First-principles data

r2SCAN meta-GGA run on Co4Ni7Rh (space group P-1) finished: Rh local moment = 0.78 Bohr magnetons
r2SCAN meta-GGA run on LaCuPF (space group P4/nmm) finished: Fermi-level DOS projected onto La 5d orbitals (per eV per La atom) = 0.039, Fermi-level DOS projected onto La 4f orbitals (per eV per La atom) = 0.019, Fermi-level DOS projected onto Cu 3d orbitals (per eV per Cu atom) = 0.034, Fermi-level DOS projected onto P 3p orbitals (per eV per P atom) = 0.068, Fermi-level DOS projected onto F 2p orbitals (per eV per F atom) = 0.001
r2SCAN+U run on Na2NiFeF7 (space group Imma) finished: Pugh's ratio B/G = 1.83, longitudinal elastic wave velocity (vl) = 5.68 km s⁻¹, transverse sound velocity = 3.19 km s⁻¹, average sound speed v_avg = 3.55 km s⁻¹, ΘD = 456 K, minimum lattice thermal conductivity = 1.2 W/m·K
r2SCAN+rVV10 run on Rb2ReI2Cl4 (space group C2/m) finished: occupation n_3p per Cl atom = 5.5, centroid of the occupied Cl 3p PDOS (E_VBM = 0) = -2.82 eV
r2SCAN meta-GGA run on Zr4Cu (space group I4/m) finished: average Bader charge of Zr = 0.34 e, average Bader charge of Cu = -1.35 e
r2SCAN+U run on ZrTaVO6 (space group P42nm) finished: electron eff. mass (ab plane) = 7.8 m₀, me* along c = 3.0 m₀
r2SCAN meta-GGA run on Mg4Cu (space group I4/m) finished: volume per atom = 19.4 Å³/atom
r2SCAN meta-GGA run on Nb5Mn3 (space group P4/mmm) finished: interband contribution to ε2 at 3 eV = 23, interband contribution to ε2 at 5 eV = 16